First-principles data

Q: What does r²SCAN+rVV10 give for the etch step (*O)3Si(OCH3) + HF(g) + H2O(g) → (*O)3SiF + CH3OH(g) + H2O(g) (HF replacing OCH3, with H2O as the proton's relay) on OCH3-terminated α-cristobalite SiO2(101) at 4.9 OCH3 nm⁻² (1.63 nm² cell)?
A: The change in perpendicular dipole moment per cell from the starting surface to the end of the step (positive towards the vacuum, any evolved gas removed) is -0.07 e Å.